Computed values

- Hg<sub>3</sub>S<sub>2</sub>Se in No. 8, Ga<sub>Hg</sub> (next to 3 S and 1 Se), 1 in 18: SOGGA11 calculated largest energy gap near the Fermi level 0.275 eV, calculated E<sub>gap</sub> (HOMO-LUMO) 0.000 eV
- TlCuTiTe3 in P21/m: DFT-PBEsol calculated bandgap energy 0.0 eV